Computed values

When a nitrogen–gallium defect pair (NSi–GaSi) in diamond cubic silicon (q = 0, C3v) is calculated with HSE06 at r2SCAN's lattice, the mean distance from N to 3 Si neighbours (for the defect's N, 64-site cell, one k-point) is 1.873 Å.